First-principles data

ScNi5 (Cmmm); DFT-HSE06; calculated energy gap: 0.00 eV
HgCd$_{2}$MgS$_{2}$Se$_{2}$ (Pm); PET-OMAD-S (machine-learned potential); atomic volume: 26.0 Å3/atom
BaPbZnO2Br2 (Cm); DFT (LDA) (remark: doubtful: it includes the strain energy of another functional's geometry); formation energy from the elements: -1.92 eV/atom
Sc3RhNi2 (P4/mmm); SevenNet-l3i5 (machine-learned potential) (remark: without LO-TO splitting); maximum zone-center phonon frequency (no LO-TO splitting): 270 cm-1
ZrAg$_{2}$F$_{6}$ (P-31m); MS0; electron effective mass m*: 0.64 m0
AlIn$_{2}$N$_{3}$ (P-3m1), pressurized to 9 GPa; PET-OMat-S (machine-learned potential); atomic volume: 11.0 Å3/atom
4H-SiC (P63mc), -1.5% biaxial strain in the (11-20) plane; PET-OMAD-S (machine-learned potential); directionally averaged lattice thermal conductivity κ$_{L}$ at 300 K: 482.4 W/mK; κ$_{ph}$(300 K) perpendicular to the c axis: 519.9 W/mK; κ$_{L}$,c(300 K): 407.2 W/mK; isotopically pure lattice thermal conductivity κ$_{pure}$ at 300 K, averaged over x, y and z: 546.5 W/mK; vs expt.: SiC (4H, P63mc): thermal conductivity 4.8 W/(cm K) (single crystal, 5e+15 carriers per cm³, in the basal plane, 298 K, n-type, steady-state temperature difference); unstrained SiC (4H, P63mc): thermal conductivity 4.9 W/(cm K) (298 K, high purity), thermal conductivity 324 W/(m K) (single crystal, along c, 300 K, semi-insulating)
VRuPtAu (Pmmm), +3% biaxial strain in the (100) plane; DFT-PBEsol (remark: without LO-TO splitting); maximum zone-center phonon frequency (no LO-TO splitting): 214 cm-1
CaMgO$_{2}$ (R-3m), (0001) plane strained biaxially by -0.8%; r²SCANh; calculated direct band gap: 6.155 eV
GaIn$_{3}$Se$_{2}$S$_{2}$ (R3m); r²SCAN+D3(BJ); lowest optical-branch frequency at the BZ center (negative for an imaginary mode): 19.23 cm-1
Mn$_{4}$TiSc (F-43m), -3% (111) biaxial strain, out-of-plane dimension fixed; mBEEF (remark: doubtful); electronic density of states near the Fermi level (within about 0.2 eV): 0.765 states/eV per atom; spin polarization near E$_{F}$: 34.87 %; highest spin moment of any atom: 1.508 μ_B
Ca$_{2}$SbPtN$_{2}$ (Pmmm); DFT-PBEsol; longitudinal acoustic velocity (polycrystalline average): 4.538 km/s; polycrystalline shear wave velocity: 2.349 km/s; elastic-constant Debye temperature T$_{D}$: 300.0 K
SnGe2Pb2 (Cm); DFT-PBEsol; atomic volume: 31.8 Å3/atom
Hf$_{3}$S$_{3}$Se$_{2}$Te (P3m1), (0001) plane strained biaxially by +2.25%; r²SCAN+D3(BJ) (remark: doubtful: the gap is so narrow that the bands may be crossed or inverted); calculated direct band gap: 0.472 eV
Mg2Cd3S3Te2 (R3m), -0.8% uniaxial strain along [11-20]; DFT-HSE06; atomic volume: 28.2 Å3/atom
LaRuRhP2 (I-4m2); DFT-PBEsol; lowest optical-branch frequency at the BZ center (negative for an imaginary mode): 90.45 cm-1